Q: What does the study of adsorption in HSE06 (starting from r2SCAN's structures) give for the (11-20) surface of trigonal NaBaAgH$_{4}$ (space group P3m1)?
A: The adsorption energy of CO by HSE06 is -0.21 eV.

Task: estimate the the study of adsorption in HSE06 (starting from r2SCAN's structures) result for the (10-10) surface of zinc oxide (ZnO).
Answer: adsorption energy of CO by HSE06 -0.32 eV

Task: estimate the the study of adsorption in HSE06 (starting from r2SCAN's structures) result for the (100) surface of CdZnGe2P4 (space group I-4).
Answer: adsorption energy of CO by HSE06 -0.19 eV

Q: What does the study of adsorption in HSE06 (starting from r2SCAN's structures) give for the (110) surface of Cu3TaTe4 (space group P-43m)?
A: The adsorption energy of CO by HSE06 is -1.18 eV.